Computed values

monoclinic thallium(I) metaphosphate (P2$_{1}$/c), (001) surface plane, 12.1 Å film / HSE06 / surface energy 0.12 J/m²